Calculated properties

Task: estimate the LDA result for LiNb$_2$O$_5$ in Pmmn (remark: doubtful: it includes the strain energy of another functional's geometry).
Answer: E$_f$ -2.94 eV/atom

Q: What does PET-MAD-S 1.6 (machine-learned potential) give for cubic LaAlO$_3$ ([001], [110] shear strain component = +1.12%)?
A: The lowest Γ-point phonon frequency excluding acoustic modes (imaginary reported as negative) is 148.3 cm-1.

Q: What does LDA give for rock salt InN?
A: The G$_{Hill}$ is 112.4 GPa, the Young's modulus (Voigt–Reuss–Hill average) is 279.9 GPa, the elastic modulus C$_{11}$ is 306.7 GPa, the elastic modulus C$_{12}$ is 121.7 GPa and the elastic modulus C$_{44}$ is 128.0 GPa.

Task: estimate the r²SCAN result for Cd3SSeTe in P3m1, #156.
Answer: G$_{Hill}$ 15.36 GPa, Young's modulus (Voigt–Reuss–Hill average) 41.77 GPa, elastic modulus C$_{11}$ 74.94 GPa, elastic modulus C$_{12}$ 38.46 GPa and elastic modulus C$_{13}$ 34.85 GPa

Q: What does LDA give for ZrBr4 in P2/c (+3% biaxial strain in the (001) plane)?
A: The E(ε) − E(0) is 4.603 meV per atom and the average in-plane normal stress (+ tensile, − compressive) is 0.745 GPa.

Task: estimate the GGA-PBE result for BaLaSn$_2$O$_6$ in R32 (P = 12 GPa).
Answer: ΔV/V -7.698 %

Task: estimate the r²SCAN result for β-MnO2 in P42/mnm.
Answer: calculated VBM–CBM gap 0.34 eV
Experimentally, it has a band gap of 0.26 eV (β).

Q: What does optB88-vdW give for Mo$_3$TaS$_8$ in P-6m2?
A: The E$_f$ is -1.25 eV/atom.

Q: What does MACE-MPA-0 (machine-learned potential) give for SrHfZn$_2$Sb$_4$ in P4mm (P = 2 GPa)?
A: The atomic volume is 24.1 Å³ per atom.

Task: estimate the PBE+D3(BJ) result for WMoO4 in Cm (at 4.5 GPa).
Answer: calculated E$_g$ (direct) 1.309 eV

Q: What does PET-OMat-S (machine-learned potential) give for MnLi in Pm-3m?
A: The atomic volume is 14.6 Å³ per atom.

Q: What does rVV10 give for AlBP2 in P-6m2?
A: The calculated E$_g$ (direct) is 1.030 eV.

Task: estimate the GGA-PBE result for InGaNAs in R3m (+2.4% biaxial strain in the (0001) plane).
Answer: atomic volume 20.3 Å³ per atom

Q: What does PBE+D2 give for Ga$_3$AlP$_3$Sb in Pmm2 (remark: doubtful: it includes the strain energy of another functional's geometry)?
A: The E$_f$ is -0.33 eV/atom.

Task: estimate the PET-OMat-S (machine-learned potential) result for Ta4WN5 in P-6m2.
Answer: atomic volume 10.9 Å³ per atom

Task: estimate the SCAN result for α-cristobalite SiO2 in P43212 (at 10 GPa).
Answer: calculated VBM–CBM gap 6.49 eV
Experiment gives SiO2 (amorphous) at ambient pressure a band gap of 8.8 eV (photoconductivity threshold taken as the gap).